{"formula": "intermetallic TiAg3", "sg": "P63/mmc", "case": "(0001)-plane biaxial strain: -1%", "xc": "r2SCAN", "remark": "doubtful; without LO-TO splitting", "highest Γ-point phonon frequency [cm^-1]": 204}
{"formula": "In2ScSbTe6", "sg": "Pm", "xc": "rVV10", "remark": "without LO-TO splitting", "highest Γ-point phonon frequency [cm^-1]": 199}
{"formula": "GaBr2I", "sg": "P63/mmc", "case": "(11-20)-plane biaxial strain: -0.5%", "xc": "PBEsol", "remark": "without LO-TO splitting", "highest Γ-point phonon frequency [cm^-1]": 202}
{"formula": "strontium bismuth oxide SrBi2O6", "sg": "P-31m", "case": "(10-10)-plane biaxial strain: +1.5%", "xc": "r2SCAN", "remark": "without LO-TO splitting", "highest Γ-point phonon frequency [cm^-1]": 570}
{"formula": "CdKSbCl6", "sg": "P312", "case": "(0001)-plane biaxial strain: -3%", "xc": "HSE06", "remark": "without LO-TO splitting", "highest Γ-point phonon frequency [cm^-1]": 255}
{"formula": "ThLaN2I", "sg": "P21/m", "case": "P = 1 GPa", "xc": "PBEsol", "remark": "without LO-TO splitting", "highest Γ-point phonon frequency [cm^-1]": 601}
{"formula": "In2Ga3P2As3", "sg": "Imm2", "case": "+1% biaxial strain in the (001) plane", "xc": "HSE06", "remark": "without LO-TO splitting", "highest Γ-point phonon frequency [cm^-1]": 348}
{"formula": "cesium mercury zinc arsenide CsHgZn3As3", "sg": "Pmm2", "xc": "r2SCAN", "remark": "without LO-TO splitting", "highest Γ-point phonon frequency [cm^-1]": 208}
{"formula": "Lu8Si5C", "sg": "I-4", "xc": "r2SCAN", "remark": "without LO-TO splitting", "highest Γ-point phonon frequency [cm^-1]": 400}
{"formula": "Ag8SF6", "sg": "R-3", "case": "+1.5% biaxial strain in the (10-10) plane", "xc": "PBEsol", "remark": "without LO-TO splitting", "highest Γ-point phonon frequency [cm^-1]": 368}
{"formula": "tantalum sulfide Ta3S2", "sg": "I4/mmm", "xc": "rVV10", "remark": "without LO-TO splitting", "highest Γ-point phonon frequency [cm^-1]": 294}
{"formula": "lanthanum scandium lutetium oxide LaSc2LuO6", "sg": "P3m1", "case": "constrained to the LaY2LuO6 lattice", "xc": "PBEsol", "remark": "without LO-TO splitting", "highest Γ-point phonon frequency [cm^-1]": 648}